Simulation summary

- ordered LiBa0.5Sr0.5P (P-3m1): r²SCAN formation energy -1.1 eV/atom